Computed values

Calculations on a sheet of BiSbTe3 (R3m) (1 layer) with HSE (remark: doubtful) yield a CBM depth below vacuum of 4.22 eV.

With GGA-PBE, we obtain for W substituting for Ti in TiCoNiAl (P4mm) (12.5% W) a unit cell dimension a of 2.827 angstrom, an avg. dopant–NN distance (14 neighbors) of 2.735 angstrom and a lattice volume change on a per-atom basis of -1.329 %.

With PBE+D3(BJ), we obtain for W2ReS6 (Cm) an average bond length from W to its 6 closest atoms of 2.410 angstrom.

With LAK, we obtain for the (10-10) surface plane of wurtzite indium antimonide (12.1 Å thick layer) an ionization energy of 4.70 eV. When InSb (F-43m) is measured, the ionisation energy is 4.77 eV.